Computed values

We ran HSE06 ΔSCF on r2SCAN+rVV10 geometries on a Si atom (in C3H9OSi; bonded to O and 3 C) of reacted SiMe3(OH) (split into C3H9OSi (on Hf) and H (on O)) on clean (1̄11)-oriented monoclinic HfO₂ surface (coverage = 0.76/nm2) (remark: not checked against measurements; other products may be lower) and found that its core-level Si 2p3/2 binding-energy shift (relative to Si bonded to O and 3 C in gaseous SiMe3(OH)) is -1.06 eV.